Computed values

elementary step CH₂CCCHCHCHCO* + * → CH₂CCCHCHCH* + CO* on Rh(211); harmonic transition-state theory on rev-vdW-DF2 (remark: this method missed its lab check on barriers); log10 of the forward rate constant in s⁻¹ at 200 °C 8.4; log10 of the forward rate constant in s⁻¹ at 300 °C 9.3; log10 of the forward rate constant in s⁻¹ at 400 °C 10.0; log₁₀(k_−1/s⁻¹), reverse step, per site with θ = 1 for each reacting adsorbate, T = 300 °C 1.3
gaseous RuF2(CO)2, name: dicarbonyldifluororuthenium; binary-encounter-Bethe (BEB) theory on Hartree-Fock orbitals with an ωB97M-V threshold (remark: not checked against measurements; Hartree-Fock's electronic state may differ from DFT's; a ground state's spin is unsure); peak total electron-impact ionisation cross-section 11.0 Å²; electron energy at which the ionization cross section peaks 107 eV
F at the Ir(111)/TaN(0001) coincidence interface with Ta-terminated WC-type TaN, one solute atom per 1.02 nm², matched at 16:13 surface cells, rotated by 13.9°, TaN strained by 2.7% and 2.7%; r2SCAN meta-GGA (remark: this method missed its lab check; an idealized interface, with no sites tried inside the TaN; the host has moments that may be an artifact; the conductor would break within itself first); change in ideal work of separation per segregant atom, Rice-Wang thermodynamic model, segregant on the TaN fracture surface (negative if embrittling) -2.81 eV; ΔW_sep (solute on the TaN fracture surface) -0.44 J/m2
monoclinic HfO2 (P21/c), Zr on Hf's site next to interstitial N, charge +2, C1 symmetry, local vibrational mode: the 2nd highest of 2, an asymmetric O-N-O stretch; PBEsol at r²SCAN's lattice (remark: its lab check passed, but had no case like this); harmonic frequency ω 927 1/cm
amorphous WO₃ slab with a surface OH density of 4.1 per nm², modeling the native oxide on tungsten, inhibitor layer of aniline (bound by aniline + OH* → C6H6N* + H2O), 1.46 nm² cell; optB88-vdW//r²SCAN+rVV10 (remark: r2SCAN+rVV10 missed its lab check on layers' densities and losses; one patch of a glass that a learned potential made; this layer may not form); areal density at saturation (limit: no sites left, or further molecules bound more than 0.5 eV less strongly than the first) 2.7 molecules per nm²
Si₂₂C₂₂O₃₃H₆₆ supercell representing low-k OSG (SiCOH) with one terminal methyl per Si, one CH4 molecule; transition-state theory on r²SCAN on r²SCAN+rVV10 geometries (remark: not checked against measurements; the glass is a bond-switching model; uncertain by an order of magnitude or more; a real film may be far more permeable; in some cells what the saddle joins is unconfirmed, or the top is approximate, as no saddle converged, or the gas only turns or shifts at the saddle, or a lower path may be missing, or one of the path's saddles is unconfirmed, so the barrier may be too low); log10 P (P in mol m⁻¹ s⁻¹ Pa⁻¹, dilute gas, 25 °C, median of 5 cells) -24.1; log10 P (P in mol m⁻¹ s⁻¹ Pa⁻¹, dilute gas, 200 °C, median of 5 cells) -20.4; log10 P (P in mol m⁻¹ s⁻¹ Pa⁻¹, dilute gas, 400 °C, median of 5 cells) -18.5
amorphous Al₂O₃ with 7.2×10¹⁴ OH/cm², reaction [C2H5O]* + MoCl5 → Cl* + [C2H5O]MoCl4 at a full inhibitor layer of ethanol (bound by EtOH + OH* → C2H5O* + H2O; 5.4 per nm²), 1.11 nm² cell, gas at 10 Pa; transition-state theory on rev-vdW-DF2//r²SCAN+rVV10 (remark: not checked against measurements; from a constrained structure, not a true saddle; one patch of a glass that a learned potential made; the slab has a lower form; with estimated vibrations); activation energy for reaction out of the adsorbed state from the Arrhenius equation at 400 °C 0.52 eV; log10 k_fwd (k_fwd in s⁻¹, adsorbed reactant) at 400 °C 9.3; base-10 logarithm of the reactive sticking coefficient, 400 °C -4.9
F-transfer step from adsorbed POF₃ to the Mo(110) surface, POF₃* → PF₂O* + F*; r²SCAN+rVV10//rev-vdW-DF2 (remark: the same calculation in rev-vdW-DF2 missed its lab check); activation energy from the adsorbed reactant 0.01 eV; Ea,app (from the gas-phase reactant) -1.88 eV
Si-doped antipolar orthorhombic Pbca HfO₂ with 6.25% of the cation sites occupied by Si, clamped to the polar phase's (001) plane at 0% biaxial strain, in its own lowest orientation, one quasi-random Hf30Si2O64 cell; DFT (PBEsol) (remark: not checked against measurements); calculated bandgap energy (counting any defect levels) 3.75 eV
initially clean Ge(100)-p(2×2) with buckled dimers after adsorption of 15.6 F atoms per nm², 1.28 nm² cell; RPBE//r²SCAN+rVV10 (remark: a rebuilt layer, which a real surface needn't reach; r2SCAN+rVV10 missed its lab check on level shifts); shift of the vacuum level from the unmodified surface, relative to the potential deep in the slab 2.56 eV
amorphous Ir80C20, melt-quenched; DFT (PBEsol) (remark: some light atoms bonded to each other; not fully relaxed; a learned potential made the glass); C–C distance of closest approach 1.42 Å; separation of the closest C–Ir pair 1.92 Å; Ir–Ir distance of closest approach 2.46 Å
bare Mo(110) versus amorphous SiO2 with 4.1 OH per nm², initial uptake of bis(diethylamino)silane after the inhibitor aniline (100 Pa; a layer with a one-molecule gap in each cell wherever it stays), precursor at 10 Pa; transition-state theory on rev-vdW-DF2//r²SCAN+rVV10 (no better than guessing on published processes) (remark: this method missed its lab check on sticking probabilities; first steps on ideal surfaces, not a film's selectivity; one patch of a glass that a learned potential made; the reference surface relaxed to a lower form; the slab has a lower form; this approach missed its lab check on selectivity; uptake on Mo(110) may be too high); decadic logarithm of the uptake rate ratio r(Mo(110))/r(SiO₂) at 150 °C 0.4; decadic logarithm of the uptake rate ratio r(Mo(110))/r(SiO₂) at 250 °C 1.7; decadic logarithm of the uptake rate ratio r(Mo(110))/r(SiO₂) at 350 °C 2.7
zinc-blende BP, Cu interstitial, charge +1, no free-carrier scattering, 1e20 defects/cm³; PBEsol (partly with r²SCAN force constants) + T-matrix and Boltzmann transport (remark: the same calculation in r2SCAN missed its lab check on dopants that give free carriers); average inverse relaxation time for phonon-defect scattering at 1.5 THz 0.27 ns⁻¹; average inverse relaxation time for phonon-defect scattering at 2 THz 1.2 ns⁻¹; average inverse relaxation time for phonon-defect scattering at 3 THz 25 ns⁻¹; average inverse relaxation time for phonon-defect scattering at 4 THz 530 ns⁻¹; average inverse relaxation time for phonon-defect scattering at 6 THz 41 ns⁻¹; average inverse relaxation time for phonon-defect scattering at 8 THz 56 ns⁻¹
gaseous Fe(acac)2⁺, sextet, cation of: bis(acetylacetonato)iron; ωB97X-D3(BJ); Fe–O distance (center to ligand) 1.873 Å; smallest O–Fe–O valence angle 95 °; ∠(O–Fe–O)_max 117 °
InCl3 adsorbed on α-cristobalite SiO2(101) with 2.4 OSiMe3 and 2.4 OH per nm², coverage 0.61 per nm², intact; r²SCAN+rVV10 (remark: not checked against measurements; distant slab atoms move, so it may depend on the cell's size; one of several forms of this termination; counts from the monomer, though the vapour can be largely dimers); ΔE_ads (negative means binding) -1.21 eV
gas-phase dissociative ionization e⁻ + IrCp(CO)(NCMe) → IrCp(CO)⁺ + MeCN + 2 e⁻, NCMe: acetonitrile; r²SCAN-D4//ωB97X-D3(BJ) (remark: not checked against measurements); Eth (thermochemical, 0 K) 8.77 eV
aqueous cleavage of the Ti-N bond of Ti(NH2)3-NHTi(NH2)3 (a cluster model of a nitrogen-rich nitride of Ti) by acid hydrolysis with H3O⁺, 3 further explicit waters, etchant at 1 mol/L, hydrolysis; ωB97M-V/SMD//B3LYP-D4 (remark: this method missed its lab check; includes the metal's uptake of water; the metal may hold too few waters; forms with a further bridge, which can be much lower, were left out); ΔE_elec of the reactant complex vs. separated reactants -555.6 kJ/mol; relative electronic energy of the Ti–N cleavage transition state (separated reactants as zero) -503.9 kJ/mol; electronic energy of the post-reaction complex with respect to the separated reactants -548.2 kJ/mol
ZrO₂ (polar orthorhombic Pca2₁) doped with Ba on 3.12% of the cation sublattice and charge-balanced by vacancies on 1.56% of O sites, (001) film at -3% biaxial strain, one quasi-random Zr31BaO63 cell, single domain, axis 1 the long one and 3 along the polarization as counted from fluorite; DFT (PBEsol) (remark: not checked against measurements); stress-form piezoelectric constant (e31) -0.56 C m⁻²; stress-form piezoelectric constant (e32) -2.20 C m⁻²; stress-form piezoelectric constant (e15) 0.00 C m⁻²; stress-form piezoelectric constant (e24) 0.85 C m⁻²
Cu(100) surface alloy with 25 at.% Mo in the outermost layer; DFT (PBEsol) (remark: the added element's arrangement is assumed); Cu d-band center relative to EF, topmost layer -2.55 eV; Mo d-band center relative to EF, topmost layer -0.34 eV
O at the coincidence interface of Ru(0001) with Si-terminated 3C-SiC(111), one solute atom per 0.76 nm², matched at 4:3 surface cells, rotated by 30°, SiC strained by 1.4% and 1.4%; r2SCAN meta-GGA (remark: not checked against measurements; an idealized interface, with no sites tried inside the SiC; includes a transfer of charge that parted faces wouldn't have); ΔEFS of an interstitial solute, bulk Ru site to SiC fracture surface (negative if bound) -4.92 eV
diamond cubic Si (Fd3̄m), vacancy-mediated Te diffusion on the Si sublattice, path: the lowest for long-range travel, charge 0; HSE06 hybrid DFT (remark: a change of spin could lower the barrier; the same calculation in r2SCAN missed its lab check); ΔVm (> 0 if the migration barrier rises under compression) -9.6 Å3; minimum ∂Em/∂ε_biax over orientations, (001) plane, tensile strain positive 58 meV/%; dE_m/dε for in-plane biaxial strain, (001) plane (ε > 0 in tension, max. over orientations) 86 meV/%; minimum strain derivative of the migration barrier over orientations, uniaxial stress along [110] (tensile strain positive) -22 meV/%; largest (most positive) strain coefficient of the migration energy among orientations, under uniaxial tension along [110] 94 meV/%
amorphous indium gallium zinc oxide with an atomic ratio of In:Ga:Zn = 1:3:2, Ga atom (bonded to 4 O; 3.76 Å from the defect) at interstitial H (charge -1; as a hydroxyl; nearest metals Ga at 2.4 Å, Zn at 2.7 Å, Ga at 2.9 Å, In at 3.1 Å and In at 3.2 Å); HSE06 on r²SCAN geometries (remark: such values missed their lab check; a learned potential made the glass; metals trap two of the electrons, and in HSE06 such forms are almost never as stable as charge +1; includes a lasting rearrangement of the glass); ⁷¹Ga quadrupolar coupling constant C_Q -13.7 MHz
F in place of one Si atom 5.3 Å below the Si-terminated ZrSi2(021) surface, axes c < a < b; rev-vdW-DF2 (remark: this method missed its lab check on pure metals); substitution energy ΔE_sub (F source: HF gas minus 0.5 H₂, Si sink: solid Si) 1.66 eV
zinc-blende InP, migration of the Ru interstitial, path: the lowest for long-range travel, charge 0; DD-r²SCAN (remark: a rival form or path lies close; the same calculation in r2SCAN missed its lab check); ΔP_min, lowest principal value of the transition-state elastic dipole tensor less the orientational average of the ground-state one (P > 0 for expansion) -2.3 eV; intermediate principal component of the activation elastic dipole, saddle point minus orientation-averaged ground state (positive if it expands the crystal) 0.5 eV; maximum eigenvalue of the elastic dipole difference P_saddle − ⟨Pgs⟩, with ⟨ ⟩ the average over orientations (positive = expansive) 4.4 eV
surface reaction MoOBr₃(a) → MoOBr₂(a) + Br(a) on the Si termination of hexagonal MoSi₂(101̄1); rev-vdW-DF2 (remark: this method puts whole depositions too far uphill; the surface itself rearranges); ΔE of reaction with adsorbates at infinite separation -0.86 eV
dissociative electron capture by gaseous TeHBr to give TeBr + H⁻; r²SCAN-D4//ωB97X-D3(BJ) (remark: not checked against measurements); Eth (thermochemical, 0 K) 1.81 eV
Ge-H bond scission by HF in Ge(GeH₃)(OH)₂-H (a Ge model cluster) in water, 3 further explicit waters, etchant at 1 mol/L, associative path; r²SCAN-D4/SMD//B3LYP-D4 (remark: this method missed its lab check; in ωB97M-V/SMD it lies below a neighboring minimum, so is no barrier from that side); first transition-state Gibbs energy referenced to infinitely separated reactants (germanium–fluorine bond formation and 2 hydrogen transfers, 25 °C) 44.5 kJ/mol
Ti-doped polar orthorhombic Hf₀.₅Zr₀.₅O₂ (Pca2₁) with Ti on 6.25% of cation sites, stress-free, one quasi-random Hf15Zr15Ti2O64 cell, single domain, axis 1 the long one and 3 along the polarization as counted from fluorite; r2SCAN meta-GGA (remark: not checked against measurements); elastic tensor component C44 87 GPa; elastic tensor component C55 74 GPa; elastic tensor component C66 121 GPa
Cl on O's site in a stack of monoclinic HfO2(001) between TaC(001) electrodes, 2.3 Å from the electrode's outer plane at interface 1, at a site bonded to 2 Hf + 1 Ta, 7.5×10¹³ per cm²; r2SCAN meta-GGA (remark: one site in one model; another form of the defect shifts it differently; includes a wider rearrangement of the stack; only its sign was checked against measurements); ΔSBH for electrons (positive = increase in effective work function) 0.37 eV
the gas-phase reaction Ni(CH2CHCH2)2 → Ni(CH2CHCH2) + CH2CHCH2; PBE0-D3(BJ) (remark: not checked against measurements); enthalpy of reaction at 298 K 320.0 kJ/mol; entropy change on reaction at a temperature of 298 K and a pressure of 1 bar 202 J/(mol K)
amorphous InGaZnO₄, Zn atom (bonded to 4 O; 2.95 Å from the defect) at interstitial H (charge -1; as a hydroxyl; nearest metals Zn at 2.4 Å, Zn at 2.5 Å, In at 2.6 Å, Zn at 3.0 Å and Ga at 3.4 Å); r2SCAN meta-GGA (remark: such values missed their lab check; a learned potential made the glass; metals trap two of the electrons, and in HSE06 such forms are almost never as stable as charge +1); nuclear quadrupole coupling constant C_Q of ⁶⁷Zn 32.0 MHz; electric-field-gradient (EFG) asymmetry η 0.70
single Cu impurity in hydrogenated a-SiC with 42% H, charge +1, mean over cells; HSE06 on r²SCAN geometries (remark: not checked against measurements; the glass is a bond-switching model); Em (10 Å, from lowest-energy site) 1.43 eV